* conversion of the ring species cyclo[CH(CH₂CH₃)CH₂CH₂CH₂CH₂CH₂]* to cyclo[C(CH₂CH₃)CH₂CH₂CH₂CH₂CH₂]* with release of H* onto Mo(111): r2SCAN+rVV10//rev-vdW-DF2 (remark: the same calculation in rev-vdW-DF2 missed its lab check) activation energy (Ea) relative to the adsorbed reactant state 0.56 eV, energy of the activated complex relative to the reactant in the gas phase -0.38 eV
* the reaction Ir(CH2CCH2)(CO)3* → Ir(CO)3* + CH2CCH2* on Ir(211): r2SCAN+rVV10//rev-vdW-DF2 (remark: the same calculation in rev-vdW-DF2 missed its lab check) activation energy (Ea) relative to the adsorbed reactant state 0.39 eV
* reaction Ru(chd)(CO)3* → Ru(cyclo[CH2CHCHCHCHCH])(CO)3* + H* on Ru(10-15), chd: 1,3-cyclohexadiene: RPBE//rev-vdW-DF2 (remark: the barrier may be far too high, as the path may not begin at the reactant's lowest pose; it probably has a faster way to split) activation energy (Ea) relative to the adsorbed reactant state 1.16 eV, energy of the activated complex relative to the reactant in the gas phase -0.19 eV
* the reaction CH3CHC(O)CHCHC* → CH2CHC(O)CHCHC* + H* on Rh(211): RPBE//rev-vdW-DF2 activation energy (Ea) relative to the adsorbed reactant state 0.44 eV
* elementary step CH₂CH* + * → CH₂* + CH* on Si-terminated TaSi₂(101̄2): optB88-vdW//rev-vdW-DF2 (remark: the same calculation in rev-vdW-DF2 missed its lab check) activation energy (Ea) relative to the adsorbed reactant state 0.72 eV
* reaction W(N(CH3)2)* → W(CH3NCH2)* + H* on W(110): rev-vdW-DF2 (remark: this method missed its lab check) activation energy (Ea) relative to the adsorbed reactant state 0.72 eV
* the reaction Si2* → 2 Si* on Si-terminated tetragonal MoSi2(112): RPBE//rev-vdW-DF2 (remark: the surface itself rearranges; the saddle has no imaginary mode on a rigid slab) activation energy (Ea) relative to the adsorbed reactant state 0.21 eV
* CH₃CNCH₃* → CH₃NCCH₂* + H* on Cu(111): optB88-vdW//rev-vdW-DF2 (remark: the same calculation in rev-vdW-DF2 missed its lab check) activation energy (Ea) relative to the adsorbed reactant state 1.58 eV
* reaction TiF* → Ti* + F* on Si/Ti-terminated C54-TiSi2(131) (axes a < b < c): r2SCAN+rVV10//rev-vdW-DF2 (remark: the same calculation in rev-vdW-DF2 missed its lab check) activation energy (Ea) relative to the adsorbed reactant state 1.37 eV
* bond cleavage in MoOCl₂* yielding MoOCl* and Cl* on the Mo/N-terminated (001) facet of β-phase Mo₂N: rev-vdW-DF2 (remark: this method missed its lab check) activation energy (Ea) relative to the adsorbed reactant state 0.02 eV
* reaction H2* → 2 H* on Al-terminated θ-CuAl2(001) precovered with 2.7 (Cp) per nm², 1.83 nm² cell: RPBE//rev-vdW-DF2 activation energy (Ea) relative to the adsorbed reactant state 1.37 eV, transition-state energy relative to the separately adsorbed products 1.17 eV, energy of the activated complex relative to the reactant in the gas phase 1.42 eV